First-principles data

Calculations on the gas-phase insertion SiH2(CH3)2 + SiH2 → CH3SiH(CH3)SiH3 with PBE0-D3(BJ)//ωB97X-D3(BJ) yield an enthalpy change from reactants to products at 298 K of -244.9 kJ/mol.